{"compound": "Pt2GeSi", "space_group": "Pmn21", "system": "(100) surface, 3.6 Å film", "method": "DFT-PBE", "density of states within about 0.2 eV of the Fermi level [states/eV per atom]": 0.485}